Simulation summary

Compound  Space group  System  Functional  Result
trigonal NbTi$_5$N$_6$  #164  uniaxially strained by +0.75% along [1$\bar{1}$00]  r²SCAN  density of states within about 0.4 eV of the Fermi level 0.432 states/eV per atom; energy relative to the unstrained cell 0.698 meV/atom; uniaxial stress, positive in tension 3.161 GPa
orthorhombic NiCo$_3$Si$_8$  #65  (001) in-plane biaxial strain of -4.5%  LDA  density of states within about 0.4 eV of the Fermi level 0.255 states/eV per atom